First-principles data

crystal & symmetry & functional & result \\
\hline
TiSi2O6 & C2/c & r²SCAN+rVV10 & bulk modulus K 117 GPa \\
PbBe2GeP4(100) & I-4, #82 & r²SCAN & γ_surf 0.89 J/m2 \\
SrYO & C2/m & r²SCAN+rVV10 & elongation of the equilibrium crystal shape 1.01; flatness of the Wulff construction 1.355; dominant facet family's share of the equilibrium crystal shape (ECS) area 24 %; weighted surface energy of the Wulff shape 0.64 J/m2; 5 nm particle formation energy -1.933 eV per atom; degree of sphericity of the equilibrium crystal habit 0.92 \\
V2Ti3Si3 & P63/mcm, #193 & a learned potential, on slabs that it relaxed and DFT didn't & area-weighted surface energy of the Wulff shape (MLIP-relaxed slabs, no DFT relaxation) 2.74 J/m2; area fraction of the dominant facet family in the Wulff shape (MLIP-relaxed slabs, no DFT relaxation) 29 %; flatness of the Wulff construction from slabs optimized with a machine-learned interatomic potential and not with DFT 1.08; elongation of the equilibrium crystal shape from slabs relaxed with a machine-learned potential rather than DFT 1; sphericity Ψ of the Wulff construction from slabs optimized with a machine-learned interatomic potential and not with DFT 0.97 \\